When Hf₂ON₂ (space group #12) is calculated with derived from evGW0 from r2SCAN and from G₀W₀@r2SCAN, the evGW0 correction to the G0W0 band gap is 0.14 eV.